Simulation summary

the gas-phase oxygen transfer RhCl(PF3)2 + N2O → RhOCl(PF3)2 + N2 / ωB97X-D3(BJ) / Hirshfeld stockholder charge of the first reactant's rhodium atom: 0.13 e / length of the reacting N–O bond in the second reactant: 1.18 Å / BO_Mayer(N–O) of the reacting bond in reactant 2: 1.74 / reaction-site N charge in the second reactant from Hirshfeld population analysis: 0.22 e